Calculated properties

r²SCAN run on orthorhombic La₂Y₃Bi₄Sb in #44 finished: mean distance from Y to its 6 nearest neighbours = 3.199 Å
HSE06 run on YLu3Sc4In2N10 in C2 finished: mean distance from Y to its 6 nearest neighbours = 2.377 Å, mean distance from Lu to its 6 nearest neighbours = 2.341 Å
r²SCAN run on orthorhombic Cs₂AcYTe₄ in #44 finished: mean distance from Y to its 6 nearest neighbours = 3.158 Å